First-principles data

Calculations on AuCd3 (space group P63cm) with r2SCAN meta-GGA yield a reflectance (450 nm) of 81 %, a reflectance (550 nm) of 77 %, a reflectance (633 nm) of 74 % and a reflectance (650 nm) of 73 %.
With r2SCAN meta-GGA, we obtain for tetragonal CuRh3La2Si4 (space group P-4m2) a reflectance (450 nm) of 38 %, a reflectance (550 nm) of 46 %, a reflectance (633 nm) of 55 % and a reflectance (650 nm) of 55 %.